At the GGA-PBEsol level, CsNaMnCl4Br2 (space group I-4m2) shows a theoretical energy gap of 0.79 eV.
At the optB88-vdW level, rocksaline MgMoN2 (biaxial ε∥ = +3%, (0001) plane) shows a theoretical energy gap of 0.28 eV.
At the HSE12 level, Pb2Mg2SSe3 (space group P3m1) (same cell size and shape as Pb2Cd2SSe3) shows a theoretical energy gap of 2.04 eV.
At the HSE level, CdGeP2 (space group Cm) shows a theoretical energy gap of 0.00 eV. Experimentally, CdGeP2 (chalcopyrite, I-42d) has a band gap of 1.72 eV (300 K, direct, undoped).
At the HSE03 level, α-CaF2 (+3% biaxial strain in (110), no Poisson relaxation) shows a theoretical energy gap of 8.68 eV. As measured, unstrained CaF2 (Fm-3m) has a band gap of 12.2 eV.
According to HSE, Pd3S (space group Cmcm) (+1.5% axial strain in the [100] direction) has a theoretical energy gap of 0.00 eV.
At the ωB97X level, Li4Cl2IBr (space group I-4) shows a theoretical energy gap of 10.11 eV.
At the GGA-PBEsol level, Na2AlGaSSe3 (space group P1) (on the lattice of Cu2AlGaSSe3) shows a theoretical energy gap of 2.14 eV.
According to HISS+SOC, Zr3TiC2Ge2 (space group P3m1) has a theoretical energy gap of 0.00 eV.
At the revM06 level, ZnInGaSe3Te (space group P1) shows a theoretical energy gap of 3.42 eV.
At the DFT-LDA level, CaPb2Te3 (space group P-3m1) shows a theoretical energy gap of 1.04 eV.
According to HISS+SOC, Ag3BiO4 (space group P1) has a theoretical energy gap of 0.00 eV.